[r2SCAN+rVV10] SiOCH, modeled as methylated amorphous SiO2 with 2.8 Si-CH3 and 1.4 OH per nm², reaction Co(CO)3(NO) → Co(CO)2(NO)* + CO, 1.45 nm² cell (remark: one patch of a glass that a learned potential made; the slab may have a lower form): Bader charge on the reacting O atom in the transition state = -1.45 e, Bader charge on the reacting Co atom in the transition state = 0.81 e, Bader charge on the reacting C atom in the transition state = 1.11 e
[optB88-vdW//rev-vdW-DF2] bond scission in CH3C* to give CH3* and C* on a β-Mo2N(001) slab terminated by Mo and N atoms (remark: not checked against measurements): ΔE_rxn (species adsorbed separately) = -0.18 eV